DFT results

## Ba2CeBe2P4 (space group C2/m)
r²SCAN results
field gradient Vzz (Ba): -3.96 ×10²¹ V/m²
field gradient's asymmetry (Ba): 0.12
quadrupole coupling size (Ba): 22.6 MHz
highest NQR line (Ba): 11.3 MHz
field gradient Vzz (Be): -0.091 ×10²¹ V/m²
field gradient's asymmetry (Be): 0.76

## SrMgPd2Ga2 (space group P-3m1)
r²SCAN results
field gradient Vzz (Ga): 5.02 ×10²¹ V/m²
field gradient's asymmetry (Ga): 0.00
quadrupole coupling size (Ga): 20.8 MHz
highest NQR line (Ga): 10.4 MHz

## CdZnSn₂As₄ (space group I4̄)
r²SCAN+rVV10 results
field gradient Vzz (Cd): -0.26 ×10²¹ V/m²
field gradient's asymmetry (Cd): 0.00
field gradient Vzz (Zn): 0.61 ×10²¹ V/m²
field gradient's asymmetry (Zn): 0.00
quadrupole coupling size (Zn): 1.81 MHz
highest NQR line (Zn): 0.542 MHz

## BiGaAsO₆ (space group P3̄1c)
r²SCAN results
field gradient Vzz (O): -12.2 ×10²¹ V/m²
field gradient's asymmetry (O): 0.73
quadrupole coupling size (O): 7.54 MHz
highest NQR line (O): 2.08 MHz

## CrMn₂ZnN (space group P4/mmm)
r²SCAN results
field gradient Vzz (N): -2.38 ×10²¹ V/m²
field gradient's asymmetry (N): 0.00
quadrupole coupling size (N): 1.18 MHz
highest NQR line (N): 0.881 MHz

## Na₃Li₃MgI₈ (space group R3̄m)
r²SCAN+rVV10 results
field gradient Vzz (Na): -0.133 ×10²¹ V/m²
field gradient's asymmetry (Na): 0.03
quadrupole coupling size (Na): 0.334 MHz
highest NQR line (Na): 0.167 MHz
field gradient Vzz (Li): 0.00 ×10²¹ V/m²
field gradient Vzz (Mg): 0.08 ×10²¹ V/m²

## Sc₃Ru₂Zn (space group P3̄m1)
r²SCAN results
field gradient Vzz (Zn): -0.10 ×10²¹ V/m²
field gradient's asymmetry (Zn): 0.00
quadrupole coupling size (Zn): 0.306 MHz
highest NQR line (Zn): 0.092 MHz

## VSiTe (space group P4/nmm)
r²SCAN+rVV10 results
field gradient Vzz (Te): -7.54 ×10²¹ V/m²
field gradient's asymmetry (Te): 0.13

## C₁₀H₁₄N₂O₂S (space group P1̄)
r²SCAN+rVV10 results
field gradient Vzz (S): 3.77 ×10²¹ V/m²
field gradient's asymmetry (S): 0.47
quadrupole coupling size (S): 6.32 MHz
highest NQR line (S): 3.27 MHz

## CaY2CBi (space group P4/mmm)
r²SCAN results
field gradient Vzz (C): 0.94 ×10²¹ V/m²
field gradient's asymmetry (C): 0.00
field gradient Vzz (Bi): 11.5 ×10²¹ V/m²
field gradient's asymmetry (Bi): 0.00
quadrupole coupling size (Bi): 117 MHz
highest NQR line (Bi): 19.6 MHz

## Cu₂AgAu₆ (space group C2/m)
r²SCAN results
field gradient Vzz (Cu): 0.37 ×10²¹ V/m²
field gradient's asymmetry (Cu): 0.39
quadrupole coupling size (Cu): 1.97 MHz
highest NQR line (Cu): 1.01 MHz
field gradient Vzz (Ag): -3.60 ×10²¹ V/m²
field gradient's asymmetry (Ag): 0.18

## Cs3AgSe2 (space group R-3c)
r²SCAN+rVV10 results
field gradient Vzz (Se): 16.3 ×10²¹ V/m²
field gradient's asymmetry (Se): 0.00

## Sr2AlPaO6 (space group P21/c)
r²SCAN results
field gradient Vzz (Sr): -3.79 ×10²¹ V/m²
field gradient's asymmetry (Sr): 0.46
quadrupole coupling size (Sr): 27.9 MHz
highest NQR line (Sr): 4.57 MHz
field gradient Vzz (Al): -0.10 ×10²¹ V/m²
field gradient's asymmetry (Al): 0.75

## AgMn₂Cl₆ (space group P3̄1m)
r²SCAN+U results
field gradient Vzz (Ag): -1.79 ×10²¹ V/m²
field gradient's asymmetry (Ag): 0.00
field gradient Vzz (Mn): 0.24 ×10²¹ V/m²
field gradient's asymmetry (Mn): 0.00
quadrupole coupling size (Mn): 1.88 MHz
highest NQR line (Mn): 0.565 MHz

## Hf₃NbFe₈ (space group R3m)
r²SCAN results
field gradient Vzz (Nb): -0.58 ×10²¹ V/m²
field gradient's asymmetry (Nb): 0.00
quadrupole coupling size (Nb): 4.51 MHz
highest NQR line (Nb): 0.752 MHz

## orthorhombic LaTaO₄
r²SCAN results
field gradient Vzz (La): 20.6 ×10²¹ V/m²
field gradient's asymmetry (La): 0.20
quadrupole coupling size (La): 102 MHz
highest NQR line (La): 21.9 MHz
field gradient Vzz (Ta): -9.61 ×10²¹ V/m²
field gradient's asymmetry (Ta): 0.22

## Pt₂Se₃S (space group P3̄m1)
r²SCAN+rVV10 results
field gradient Vzz (Se): -6.53 ×10²¹ V/m²
field gradient's asymmetry (Se): 0.07
field gradient Vzz (S): -7.47 ×10²¹ V/m²
field gradient's asymmetry (S): 0.00
quadrupole coupling size (S): 12.5 MHz
highest NQR line (S): 6.27 MHz

## C14 HfAl₂
r²SCAN results
field gradient Vzz (Hf): -2.82 ×10²¹ V/m²
field gradient's asymmetry (Hf): 0.00
quadrupole coupling size (Hf): 230 MHz
highest NQR line (Hf): 49.3 MHz

## La₅AgPb₃ (space group P6₃/mcm)
r²SCAN results
field gradient Vzz (Ag): -0.97 ×10²¹ V/m²
field gradient's asymmetry (Ag): 0.00
field gradient Vzz (Pb): 11.9 ×10²¹ V/m²
field gradient's asymmetry (Pb): 0.67

## Tl₂CuCl₂F₂ (space group Cmce)
r²SCAN+U+rVV10 results
field gradient Vzz (Tl): 5.32 ×10²¹ V/m²
field gradient's asymmetry (Tl): 0.00
field gradient Vzz (Cu): -14.2 ×10²¹ V/m²
field gradient's asymmetry (Cu): 0.58
quadrupole coupling size (Cu): 75.3 MHz
highest NQR line (Cu): 39.7 MHz

## Nd₂Cu(SO₄)₂(TeO₃)₂ (space group P1̄)
r²SCAN+U results
field gradient Vzz (Cu): -18.2 ×10²¹ V/m²
field gradient's asymmetry (Cu): 0.27
quadrupole coupling size (Cu): 96.6 MHz
highest NQR line (Cu): 48.9 MHz
field gradient Vzz (Te): -49.0 ×10²¹ V/m²
field gradient's asymmetry (Te): 0.18

## LaRuGeF (space group P4/nmm)
r²SCAN results
field gradient Vzz (La): -2.33 ×10²¹ V/m²
field gradient's asymmetry (La): 0.00
quadrupole coupling size (La): 11.6 MHz
highest NQR line (La): 2.49 MHz
field gradient Vzz (Ru): 7.99 ×10²¹ V/m²
field gradient's asymmetry (Ru): 0.00

## BaCd₂(AsO₄)₂ (space group R3̄)
r²SCAN results
field gradient Vzz (Ba): -2.25 ×10²¹ V/m²
field gradient's asymmetry (Ba): 0.00
quadrupole coupling size (Ba): 12.9 MHz
highest NQR line (Ba): 6.43 MHz
field gradient Vzz (Cd): 1.28 ×10²¹ V/m²
field gradient's asymmetry (Cd): 0.00

## Li₂HfZrIr₂Ge₂ (space group P4̄m2)
r²SCAN results
field gradient Vzz (Li): 0.00 ×10²¹ V/m²
field gradient Vzz (Hf): 0.84 ×10²¹ V/m²
field gradient's asymmetry (Hf): 0.00
quadrupole coupling size (Hf): 68.8 MHz
highest NQR line (Hf): 14.8 MHz
field gradient Vzz (Zr): -0.34 ×10²¹ V/m²